DFT results

r²SCAN gives NiCd2 (Cmcm) a D(EF) of 0.387 per eV per atom.
r²SCAN gives L12-ordered CoPd3 a D(EF) of 1.327 per eV per atom.
r²SCAN predicts that Mg4Hg2CdGa (I4/mcm) has a D(EF) of 0.35 per eV per atom.
r²SCAN predicts that tetragonal TlIn8Pb2 (I4/mmm, tetragonal) has a D(EF) of 0.447 per eV per atom.
r²SCAN gives monoclinic Y3Ge7 (C2/m, monoclinic) a D(EF) of 0.266 per eV per atom.